Computed values

* oxygen vacancy with incorporated chlorine near the interface between amorphous HfO2 and the amorphous InGaZn4O7 beneath it, 0.6 Å into the amorphous InGaZn4O7 from interface 1: DFT-HSE06 (remark: one site in one model; shallow levels aren't counted) charge state stable throughout the band gap of amorphous InGaZn4O7 1 e
* Al_Zn defect near the interface between amorphous Al2O3 and the amorphous InGaZn4O7 beneath it, 6.7 Å into the amorphous InGaZn4O7 from interface 1: TASK (remark: one site in one model; shallow levels aren't counted) charge state stable throughout the band gap of amorphous InGaZn4O7 1 e